Calculated properties

- wurtzite GaN (P63mc), Fe on Ga's site next to Sc on Ga's site, charge +1, spin 2, about C1 symmetry, nucleus: Fe with 4 N at 1.87 to 1.94 Å, part of the defect and with the most spin: HSE06 (remark: transition-metal guests' couplings missed their lab check; the orbital term is left out, and may be large) ⁵⁷Fe hyperfine principal value of smallest magnitude -9.77 MHz, principal component of the ⁵⁷Fe hyperfine tensor (second largest in magnitude) -14.1 MHz, principal ⁵⁷Fe hyperfine coupling constant of largest magnitude -17.6 MHz, core-polarization contribution to the ⁵⁷Fe isotropic hyperfine coupling constant -30.8 MHz